DFT results

We ran DFT-r2SCAN on W replacing Ni at the Σ5 (210) symmetric tilt boundary about [001] in fluorite-structured NiSi2 (Ni substitutional site, 3.0 Å off the boundary plane, 1 solute/1.30 nm²) (remark: not checked against measurements) and found that its bulk-to-segregation-site energy difference for the solute, substitutional in bulk NiSi2 as reference (negative = exothermic segregation) is 0.06 eV.
When Si(i) in baddeleyite-type hafnium(IV) oxide is calculated with DFT-HSE06 (remark: a lower state may be missing; the host's gap may be too narrow; this method missed its lab check), the (0/2-) CTL above the VBM is 5.11 eV and the (0/2-) CTL below the CBM is 0.61 eV.